Calculated properties

An O atom (bonded to 3 In and 1 Ga; 2.65 Å from the defect) at an O vacancy holding one H (charge +1; as H on metal; the missing O was bonded to 2 In and 1 Zn; nearest metals In at 2.0 Å, In at 2.2 Å, Zn at 2.6 Å, Ga at 3.4 Å and Ga at 3.6 Å) in amorphous InGaZnO4 (a-InGaZnO4) was studied in LAK on r2SCAN geometries (remark: such values missed their lab check; a learned potential made the glass; includes a lasting rearrangement of the glass), where its oxygen-17 quadrupolar coupling C_Q equals -1.95 MHz.